First-principles data

crystal & symmetry & method & excess enthalpy over a mechanical mixture of P63/mmc PbS and P63/mmc PbSe [meV atom⁻¹] \\
\hline
orthorhombic Pb$_3$Se$_2$S & #63 & HSE & 5.309 \\